First-principles data

CmCl3 in P63/m, hexagonal was studied in r2SCAN meta-GGA, where its elastic stiffness constant C11 equals 54.4 GPa, its elastic stiffness constant C12 equals 20.4 GPa, its elastic stiffness constant C13 equals 38.0 GPa, its elastic stiffness constant C33 equals 75.8 GPa and its elastic stiffness constant C44 equals 31.8 GPa.
Ba2YCu5S6 in C2/m was studied in r2SCAN meta-GGA, where its elastic stiffness constant C44 equals 29.4 GPa, its elastic stiffness constant C55 equals 28.5 GPa, its elastic stiffness constant C66 equals 42.8 GPa, its elastic stiffness constant C15 equals 3.5 GPa, its elastic stiffness constant C25 equals -5.3 GPa and its elastic stiffness constant C35 equals 19.8 GPa.
Within r2SCAN+U, VOF2 in P1, triclinic is found to have an elastic stiffness constant C45 of -0.7 GPa, an elastic stiffness constant C46 of 1.0 GPa and an elastic stiffness constant C56 of -28.1 GPa.
W2VTa in F-43m, cubic was studied in r2SCAN meta-GGA, where its elastic stiffness constant C11 equals 381 GPa, its elastic stiffness constant C12 equals 193 GPa and its elastic stiffness constant C44 equals 56.2 GPa.
Within r2SCAN meta-GGA, K2SO4 in Pnma, orthorhombic is found to have an elastic stiffness constant C44 of 14.0 GPa, an elastic stiffness constant C55 of 21.0 GPa and an elastic stiffness constant C66 of 20.6 GPa.
SmPS4 in I41/acd was studied in r2SCAN meta-GGA, where its elastic stiffness constant C11 equals 63.9 GPa, its elastic stiffness constant C12 equals 28.2 GPa, its elastic stiffness constant C13 equals 27.2 GPa, its elastic stiffness constant C33 equals 93.3 GPa, its elastic stiffness constant C44 equals 24.9 GPa and its elastic stiffness constant C66 equals 21.2 GPa.
ZnPtIrLa2 in P4/nmm, tetragonal was studied in r2SCAN meta-GGA, where its elastic stiffness constant C11 equals 115 GPa, its elastic stiffness constant C12 equals 68.0 GPa, its elastic stiffness constant C13 equals 56.9 GPa, its elastic stiffness constant C33 equals 97.5 GPa, its elastic stiffness constant C44 equals 26.2 GPa and its elastic stiffness constant C66 equals 23.4 GPa.
GaBr2 in R3c was studied in r2SCAN+rVV10, where its elastic stiffness constant C11 equals 21.0 GPa, its elastic stiffness constant C12 equals 8.6 GPa, its elastic stiffness constant C13 equals 9.0 GPa, its elastic stiffness constant C33 equals 23.2 GPa, its elastic stiffness constant C44 equals 3.5 GPa and its elastic stiffness constant C14 equals 2.5 GPa.
Ga2Pt3Ca in P6/mmm, hexagonal was studied in r2SCAN meta-GGA, where its elastic stiffness constant C11 equals 240 GPa, its elastic stiffness constant C12 equals 79.6 GPa, its elastic stiffness constant C13 equals 103 GPa, its elastic stiffness constant C33 equals 305 GPa and its elastic stiffness constant C44 equals 64.7 GPa.
Within r2SCAN meta-GGA, Fe4Pt5Al in P4/mmm is found to have an elastic stiffness constant C11 of 389 GPa, an elastic stiffness constant C12 of 93.2 GPa, an elastic stiffness constant C13 of 163 GPa, an elastic stiffness constant C33 of 313 GPa, an elastic stiffness constant C44 of 101 GPa and an elastic stiffness constant C66 of 57.2 GPa.
W2SiP in P4mm, tetragonal was studied in r2SCAN meta-GGA, where its elastic stiffness constant C11 equals 435 GPa, its elastic stiffness constant C12 equals 166 GPa, its elastic stiffness constant C13 equals 144 GPa, its elastic stiffness constant C33 equals 468 GPa, its elastic stiffness constant C44 equals 180 GPa and its elastic stiffness constant C66 equals 247 GPa.
CuC2O2N2H10Cl2 in P-1, triclinic was studied in r2SCAN+rVV10, where its elastic stiffness constant C44 equals 22.7 GPa, its elastic stiffness constant C55 equals 10.2 GPa, its elastic stiffness constant C66 equals 11.3 GPa, its elastic stiffness constant C14 equals 1.4 GPa, its elastic stiffness constant C15 equals 2.5 GPa and its elastic stiffness constant C16 equals -0.7 GPa.
VIrSe4 in Cm, monoclinic was studied in r2SCAN+rVV10, where its elastic stiffness constant C11 equals 39.3 GPa, its elastic stiffness constant C12 equals 26.8 GPa, its elastic stiffness constant C13 equals 33.1 GPa, its elastic stiffness constant C22 equals 152 GPa, its elastic stiffness constant C23 equals 38.8 GPa and its elastic stiffness constant C33 equals 136 GPa.
Within r2SCAN meta-GGA, Cu3As2O8 in P-1, triclinic is found to have an elastic stiffness constant C24 of 12.9 GPa, an elastic stiffness constant C25 of 17.1 GPa, an elastic stiffness constant C26 of -38.3 GPa, an elastic stiffness constant C34 of 28.8 GPa, an elastic stiffness constant C35 of 30.7 GPa and an elastic stiffness constant C36 of -12.2 GPa.
Al2Ni5Zr in I4/mmm, tetragonal was studied in r2SCAN meta-GGA, where its elastic stiffness constant C11 equals 272 GPa, its elastic stiffness constant C12 equals 113 GPa, its elastic stiffness constant C13 equals 156 GPa, its elastic stiffness constant C33 equals 231 GPa, its elastic stiffness constant C44 equals 117 GPa and its elastic stiffness constant C66 equals 91.6 GPa.
Within r2SCAN meta-GGA, Pd2RhSb4 in C2/m, monoclinic is found to have an elastic stiffness constant C46 of 19.8 GPa.
BiAm3O3 in C2/m was studied in r2SCAN meta-GGA, where its elastic stiffness constant C11 equals 111 GPa, its elastic stiffness constant C12 equals 67.5 GPa, its elastic stiffness constant C13 equals 50.5 GPa, its elastic stiffness constant C22 equals 137 GPa, its elastic stiffness constant C23 equals 65.0 GPa and its elastic stiffness constant C33 equals 115 GPa.
lanarkite (Pb2O5S) was studied in r2SCAN meta-GGA, where its elastic stiffness constant C46 equals 7.0 GPa.
Within r2SCAN meta-GGA, Y2ScCu4Si4 in Immm is found to have an elastic stiffness constant C11 of 232 GPa, an elastic stiffness constant C12 of 74.3 GPa, an elastic stiffness constant C13 of 57.8 GPa, an elastic stiffness constant C22 of 207 GPa, an elastic stiffness constant C23 of 58.5 GPa and an elastic stiffness constant C33 of 235 GPa.
Ba4P2Se in I41/amd, tetragonal was studied in r2SCAN+rVV10, where its elastic stiffness constant C11 equals 46.1 GPa, its elastic stiffness constant C12 equals 42.3 GPa, its elastic stiffness constant C13 equals 10.5 GPa, its elastic stiffness constant C33 equals 23.8 GPa, its elastic stiffness constant C44 equals 9.6 GPa and its elastic stiffness constant C66 equals 11.8 GPa.
Zn(NO3)2·2H2O in P21/c, monoclinic was studied in r2SCAN+rVV10, where its elastic stiffness constant C11 equals 65.6 GPa, its elastic stiffness constant C12 equals 15.3 GPa, its elastic stiffness constant C13 equals 19.9 GPa, its elastic stiffness constant C22 equals 47.0 GPa, its elastic stiffness constant C23 equals 26.1 GPa and its elastic stiffness constant C33 equals 53.2 GPa.
Within r2SCAN meta-GGA, In2Ag2SiS6 in Cc, monoclinic is found to have an elastic stiffness constant C44 of 16.9 GPa, an elastic stiffness constant C55 of 19.6 GPa, an elastic stiffness constant C66 of 17.1 GPa, an elastic stiffness constant C15 of -2.8 GPa, an elastic stiffness constant C25 of 0.9 GPa and an elastic stiffness constant C35 of -1.5 GPa.
ZnPd5Si in P4/mmm, tetragonal was studied in r2SCAN meta-GGA, where its elastic stiffness constant C11 equals 228 GPa, its elastic stiffness constant C12 equals 143 GPa, its elastic stiffness constant C13 equals 145 GPa, its elastic stiffness constant C33 equals 216 GPa, its elastic stiffness constant C44 equals 59.3 GPa and its elastic stiffness constant C66 equals 81.7 GPa.
alpha-CrF4 in P42/mnm was studied in r2SCAN+U+rVV10, where its elastic stiffness constant C11 equals 33.0 GPa, its elastic stiffness constant C12 equals 13.1 GPa, its elastic stiffness constant C13 equals 9.7 GPa, its elastic stiffness constant C33 equals 307 GPa, its elastic stiffness constant C44 equals 21.6 GPa and its elastic stiffness constant C66 equals 18.7 GPa.